formula	symmetry	system	theory	work function φ [eV]
calcium zinc gallium germanide Ca2Zn3Ga4Ge	P-4m2	(0 0 1)-oriented surface, Ca-terminated, with Ga beneath	r2SCAN	2.33
BaIn2	Imma	(101) surface, ending in Ba over 2 In	r2SCAN	2.24
barium manganese palladium antimonide Ba2MnPd3Sb4	P-4m2	(1 0 0)-oriented surface, BaMnPdSb2-terminated, with BaPd2Sb2 beneath	r²SCAN+rVV10	3.80
MnAl6	Cmcm	(001) surface, ending in 2 Al over Al	r2SCAN	4.46
L21 Ni2VAl	-	(1 0 0)-oriented surface, terminated by 2 Ni, with VAl beneath	r2SCAN	4.85
zirconium telluride Zr2Te3	R-3	(0001)-oriented surface, terminated by 3 Te, with Zr beneath	r²SCAN+rVV10	4.87
barium strontium iron oxide BaSr2FeO5	Immm	(0 1 3)-oriented surface, terminated by a half-occupied layer of FeO, with O beneath	r2SCAN	3.70
DyPtP	P-6m2	(10-11) surface, ending in Pt over Dy	r2SCAN	3.80
TiS	P63/mmc	(10-11) surface, ending in half a plane of Ti over S	r2SCAN	2.76
La5Co2 intermetallic	C2/c	(1 0 0)-oriented surface, La-terminated, with Co beneath	r2SCAN	2.56
SrAu3Ga4 intermetallic	P4/mmm	(1 0 0)-oriented surface, Au2Ga2-terminated, with SrAuGa2 beneath	r2SCAN	4.64
full-Heusler Co2FeGe	-	(1 0 0)-oriented surface, FeGe-terminated, with 2 Co beneath	r2SCAN	4.12